{"compound": "BaSrTi2O6", "space_group": "#123", "system": "1 + 1 superlattice", "method": "GLLB-SC", "electron effective mass m* [m_e]": 0.76}
{"compound": "Hf2SnSiO8", "space_group": "#2", "system": "1 + 1 superlattice", "method": "r2SCAN meta-GGA", "remark": "doubtful: it includes the strain energy of another functional's geometry", "formation energy from the elements [eV per atom]": -3.03}
{"compound": "VNbAsP", "space_group": "#44", "method": "PET-OMAD-S (machine-learned potential)", "formation energy from the elements [eV per atom]": -0.83}
{"compound": "ZrSiN2O", "space_group": "#9", "method": "WC", "formation energy from the elements [eV per atom]": -1.96}